First-principles data

rev-vdW-DF2 predicts that cyclo[CCHCHCHCH] adsorbed on Si-terminated C54-TiSi2(111) precovered with 2.2 Ti(Cp) per nm² (1.82 nm² cell) has a shortest bond from adsorbate C to surface Si of 1.86 Å, a shortest bond from adsorbate C to surface Ti of 2.49 Å, a longest C-C bond length within the adsorbate of 1.46 Å and a C-H bond length within the adsorbate of 1.09 Å.
DFT-r2SCAN predicts that an interstitial As atom (As$_\text{i}$) in macedonite (PbTiO$_{3}$) has a distance from the As atom to its nearest neighbour, O (charge +5) of 1.79 Å, a distance from the As atom to its nearest neighbour, O (charge +3) of 1.86 Å and a distance from the As atom to its nearest neighbour, O (charge -1) of 1.85 Å.
r2SCAN ΔSCF gives an O atom (neighbours Zn at 1.94 Å (which has 4 O), In at 2.08 Å (6 O), In at 2.17 Å (6 O), In at 2.18 Å (5 O); 2.93 Å from the defect) at an O vacancy holding two H (charge 0; as two H on metals; the missing O was bonded to 4 In; nearest metals In at 2.1 Å, In at 2.1 Å, In at 2.3 Å, In at 2.5 Å and In at 3.5 Å) in a-In-Zn-O (cation ratio In:Zn = 1:1) (remark: not checked against measurements; a learned potential made the glass; includes a lasting rearrangement of the glass) a core-level O 1s binding-energy shift (relative to its element's mean in the defect-free film) of 0.42 eV.
transition-state theory on optB88-vdW//r2SCAN+rVV10 gives AsH3 adsorbed on Si(100)-(2×1), with one H on each dimer atom (1.18 nm² cell, gas at 10 Pa) (remark: not checked against measurements) a log10 of the equilibrium fractional coverage by the intact molecule, ignoring reactions (250 °C) of -8.6.
DFT-PBEsol predicts that interstitial O at the coincidence interface of C54 TiSi2(001) with bcc Ta(110) (one impurity atom per 1.18 nm², supercell of 6:15 surface unit cells, 10.7° in-plane rotation, 1.6% and 0.2% strain applied to tantalum, indexed with a < b < c) (remark: the same calculation in r2SCAN missed its lab check; an idealized interface, with no sites tried inside the Ta; the conductor would break within itself first) has a Rice-Wang change in the work of separation per solute atom (negative if embrittling) (solute on the Ta fracture surface) of -1.41 eV.
RPBE//rev-vdW-DF2 gives the reaction CH3F* → CH3* + F* on Mo/N-terminated β-Mo2N(001) (remark: not checked against measurements) a reaction energy (each species adsorbed separately) of -1.72 eV.
r2SCAN+rVV10 predicts that wurtzite-structure AlN containing 12.5 at.% indium and 12.5 at.% gadolinium relative to total cations (cell and ions relaxed to zero stress, single Al$_{36}$In$_{6}$Gd$_{6}$N$_{48}$ SQS cell) has a mean Born effective charge of N (perpendicular to c) of -2.68 e and a mean Born effective charge of N (along c) of -2.83 e.
DFT-r2SCAN predicts that a Zn atom (bonded to 4 O and 1 H; to 5 O without the defect; 1.78 Å from the defect) at interstitial H (charge -1; as H on metal; nearest metals Zn at 1.6 Å, Zn at 1.8 Å, In at 2.9 Å, Zn at 3.0 Å and In at 3.3 Å) in a-InGaZnO (In:Ga:Zn = 1:1:4) (remark: not checked against measurements; a learned potential made the glass; usually not the lowest form at this charge; without the cell's charged background, about 0.2 eV higher per unit of positive charge; with the core hole its sign may differ) has an initial-state Zn 1s binding-energy shift (relative to its element's mean in the defect-free film) of 0.24 eV and an initial-state Zn 1s binding-energy shift (relative to the same atom without the defect) of -0.03 eV.
r2SCAN+rVV10 predicts that the 6-cation-layer unsupported (112) slab of anatase TiO$_{2}$ (space group I41/amd) (surface loading of 1 HCl for every 29 Å² of each face) (remark: not checked against measurements; sensitive to the arrangement of H; the k-mesh can miss a band edge) has an ionisation energy (mean of both faces) of 8.55 eV, an electron affinity (mean of both faces) of 5.93 eV and a calculated band gap (counting any surface states) of 2.6 eV.
DFT (LDA) predicts that polar orthorhombic (Pca21) HfO2 with Sc on 6.25% of the cation sites and F on 3.12% of the anion sites (stress-free, one quasi-random Hf30Sc2O62F2 cell, uniform polarization reversal with the polar and spacer layers swapping roles) (remark: not checked against measurements; another path to the same state is lower) has a switching barrier of 143.3 meV per formula unit.
DFT (LDA) gives Zr-substituted perovskite SrTiO$_{3}$ (1 Zr on Ti sites per 4 formula units) ((111) film clamped to the lattice of SrRuO3, space group P1, pseudocubic axes a ≤ b ≤ c, single domain at 0 K and fixed strain) (remark: the same calculation in r2SCAN+rVV10 missed its lab check; a very soft mode makes the permittivity uncertain normal to the film; functionals disagree over twofold along one direction; for one orientation of the dopants; the cell is polar, so this may be a frozen ferroelectric's response; omits the quantum motion that keeps real SrTiO3 non-polar) a lowest principal static permittivity of 62.0, a middle principal static permittivity of 190 and a highest principal static permittivity of 369.
r2SCAN + T-matrix and Boltzmann transport gives an interstitial H atom (H$_\text{i}$) in 4H-SiC (P6$_{3}$mc) (4H phase, defects with charge +1, ignoring phonon scattering by free carriers, mean over crystal directions) (remark: this method missed its lab check on dopants that give free carriers; the defect's scattering is probably a little low; rough, as an atom is too loosely held to be harmonic) a lattice thermal conductivity at 300 K (1e17 defects/cm³) of 426 W/(m K), a lattice thermal conductivity at 300 K (1e18 defects/cm³) of 411 W/(m K), a lattice thermal conductivity at 300 K (1e19 defects/cm³) of 356 W/(m K), a lattice thermal conductivity at 300 K (1e20 defects/cm³) of 237 W/(m K) and a lattice thermal conductivity at 300 K (1e21 defects/cm³) of 108 W/(m K).
transition-state theory on r2SCAN+rVV10 gives the reaction F* + aniline → NHPh* + HF on amorphous Al$_{2}$O$_{3}$ slab terminated by 7.2 F per nm² (A = 1.11 nm², P = 10 Pa) (remark: not checked against measurements; one patch of a glass that a learned potential made; the slab has a lower form) a Arrhenius activation energy of desorption of the gaseous product (250 °C) of 0.36 eV, a log10 of the prefactor of desorption of the gaseous product in s⁻¹ (250 °C) of 15.2 and a log10 of the rate constant of desorption of the gaseous product in s⁻¹ (250 °C) of 11.7.
HSE06 ΔSCF on r2SCAN+rVV10 geometries predicts that a C atom (in C2H6N; bonded to 3 H and N) of the adsorbed product of the step SiMe3(NMe2) → SiMe3* + NMe2* on clean h-La$_{2}$O$_{3}$(0001) surface (adsorption density 0.83 nm⁻²) (remark: its lab check passed, but had no case like this; the product may have lower forms; a little less sure, as it converged slowly) has a core-level C 1s binding energy (from the vacuum level of the adsorbate-free surface, calibrated to one measured line) of 289.73 eV.
DFT-PBEsol predicts that Va$_\text{Ti}$-mediated W$_\text{Ti}$ diffusion in α-Ti (path: the lowest for long-range travel within one plane) (remark: a rival form or path lies close; this method missed its lab check) has a lowest principal value of the saddle's elastic dipole less the ground state's orientation average (positive if it expands the crystal) of -5.9 eV, a middle principal value of the saddle's elastic dipole less the ground state's orientation average (positive if it expands the crystal) of -3.3 eV and a highest principal value of the saddle's elastic dipole less the ground state's orientation average (positive if it expands the crystal) of 4.8 eV.
PBE0-D3(BJ) on r2SCAN+rVV10 geometries gives the reaction Si-N + H2 → Si-H + H-N of one molecule with one Si-N bond in amorphous SiBCN with 8% H (modelled as Si28B24N54C8H10) (at one 1.75 Å bond picked as typical, with the attacked Si bonded to 4 N, and the leaving N to 1 B and 2 Si at angles of 109° and 129° to the bond) (remark: the glass is a bond-switching model; this glass's gap and easiest reactions may be those of defects; the attacked bond doesn't fully break) a calculated gap of the cell at Γ (at the transition state) of 4.24 eV and a calculated gap of the cell at Γ (in the product) of 4.20 eV.
LAK gives oxygen vacancy defect in an amorphous Al$_{2}$O$_{3}$ capacitor with top and bottom Pt(111) electrodes (N = 9.9×10¹³ cm⁻², a-Al$_{2}$O$_{3}$ site coordinated to 4 Al, 5.6 Å from the electrode's outermost plane at interface 1) (remark: one site in one model; the defect moves or rebonds away from this site; only metastable here; includes a wider rearrangement of the stack; a lone defect's would differ; run without spin; not checked against measurements) a formation energy at the electrode's Fermi level (against O2 molecules) of 2.19 eV, a scavenging energy to move this site's O into the electrode (negative if favourable) (between the electrode's inner atoms) of 3.07 eV and an energy to move this site's O to the nearer interface (negative if favourable) of 1.27 eV.
DFT-PBEsol predicts that wurtzite GaN with Sc on 16.7% of the cation sites ((0001) film at +3% biaxial strain, one quasi-random Ga40Sc8N48 cell) (remark: not checked against measurements) has an electromechanical coupling kt² of 11.1 %.
DFT-r2SCAN gives Ru-for-Ti substitution in amorphous Ti$_{42}$Si$_{8}$N$_{50}$ (site-averaged) (remark: not checked against measurements; a learned potential made the glass; some hops don't start from their lowest state; the electronic state varies in some hops; sites were chosen for an easy hop of the host's atom) a barrier to hop into a neighbouring Ti vacancy of 1.22 eV.
PBE0-D3(BJ)//ωB97X-D3(BJ) predicts that the gas-phase abstraction Ru(dmpd)2 + CH3 → Ru(CH3C(CH2)CHC(CH2)CH2)(dmpd) + CH4 (dmpd: 2,4-dimethylpentadienyl) (remark: the same calculation in ωB97M-V missed its lab check on activation energies) has an activation enthalpy at 298 K (from separated reactants, doublet path) of 25.7 kJ/mol.
PBEsol on HSE06 geometries predicts that interstitial O in HfZrO4 (Pc) (polar orthorhombic phase, Hf and Zr in alternate (001) planes, charge +1, spin 1/2, about C1 symmetry, nucleus: Hf with 7 O at 2.04 to 2.22 Å, 2.14 Å from the atom with the most spin) (remark: this charge is never the stable one; the isotropic part lacks core polarization) has an isotropic ¹⁷⁷Hf hyperfine coupling a of -1.95 MHz and an axial ¹⁷⁷Hf hyperfine coupling b (A∥ = a + 2b) of 0.72 MHz.
PBE0-D3(BJ)//ωB97X-D3(BJ) predicts that the gas-phase DEA channel GeCl$_{3}$(O$_{2}$CH) + e⁻ → GeCl$_{3}$⁻ + O$_{2}$CH (remark: not checked against measurements) has a thermochemical threshold energy at 0 K of -0.17 eV.
optB88-vdW//rev-vdW-DF2 predicts that N$_{2}$ adsorbed on the Ru(0001) surface precovered with 11.8 × 10^14 F atoms/cm² (lateral cell area: 1.02 nm²) (remark: the same calculation in rev-vdW-DF2 missed its lab check on clean surfaces) has an adsorption energy (negative if bound) of -0.41 eV and a change in adsorption energy from the clean surface (positive if weaker) of 0.32 eV.
r2SCAN+rVV10 predicts that the reaction O-SiH2(NEt2)* + NH2 → O-SiH(NEt2)* + NH3 (hydrogen abstraction by a radical; following O-H* + SiH2(NEt2)2 → O-SiH2(NEt2)* + HNEt2; the grafted Si is bonded to one O of the surface) on α-cristobalite SiO2(101) with 4.9 single silanols per nm² (1.63 nm² cell) (remark: not checked against measurements) has a reaction energy (from the separated reactants to the separated products) of -0.75 eV, a reaction energy (from the separated reactants to the adsorbed products, before desorption) of -1.31 eV and a desorption energy of the gaseous product of 0.56 eV.